DFT results

DFT-r2SCAN run on amorphous In-Ga-O with In:Ga = 1:5, Ga atom (bonded to 5 O; 3.76 Å from the defect) at interstitial H (charge -1; as H on metal; nearest metals Ga at 1.6 Å, Ga at 2.1 Å, In at 2.9 Å, Ga at 3.0 Å and Ga at 3.0 Å) (remark: such values missed their lab check; a learned potential made the glass; usually not the lowest form at this charge) finished: quadrupole coupling C_Q of ⁷¹Ga = 20.8 MHz, field-gradient asymmetry η = 0.89
HSE06 on r2SCAN geometries run on amorphous Ga-Zn-O with Ga:Zn = 5:1, Ga atom (bonded to 4 O; 2.50 Å from the defect) at interstitial H (charge -1; as a hydroxyl; nearest metals Ga at 2.5 Å, Ga at 2.5 Å, Ga at 2.5 Å, Zn at 2.6 Å and Ga at 3.2 Å) (remark: such values missed their lab check; a learned potential made the glass; metals trap two of the electrons) finished: quadrupole coupling C_Q of ⁷¹Ga = -24.4 MHz